Task: estimate the PBE result for rhombohedral Zr2Co2PSb (space group R3m, #160).
Answer: calculated band gap 1.03 eV

Task: estimate the rev-vdW-DF2 result for Al_i[0] in monoclinic Li3AlGa2S3Se3 (space group Cm, #8) (36-atom cell, from the pure elements) (remark: doubtful: it includes the strain energy of another functional's geometry).
Answer: energy of formation 0.45 eV

Task: estimate the r2SCAN+rVV10 result for Ge_C in NaCl-type HfC (1 in 16).
Answer: DOS within ~0.4 eV of EF 0.133 states/eV per atom

Q: What does LDA (VWN) give for C15 YIr2 (space group Fd-3m)?
A: The DOS within ~0.4 eV of EF is 0.768 states/eV per atom.

Task: estimate the PET-OMAD-S (machine-learned potential) result for a neutral Ru-on-Hf antisite in SrHfRu2Si2 (space group P4mm) (24-atom cell, from the pure elements).
Answer: energy of formation 2.49 eV

Task: estimate the PW91 result for V_Rh[0] in Ni3Sn-type MoRh3 (24-atom cell, Mo-rich) (remark: doubtful: it includes the strain energy of another functional's geometry).
Answer: energy of formation 1.87 eV

Q: What does HSE06@PBE give for triclinic In2Ga2GeO8 (space group P1, #1)?
A: The calculated largest energy gap near the Fermi level is 3.093 eV and the calculated electronic gap between occupied and empty levels is 3.093 eV.

Q: What does PBEsol give for S_Se[0] in tetragonal Zn4TeSe2S (space group P-42m, #111) (32-atom cell)?
A: The mean radial shift ⟨Δr⟩ of the defect's first neighbours (negative if inward) is -0.093 Å and the maximum host-atom displacement Δr_max is 0.093 Å.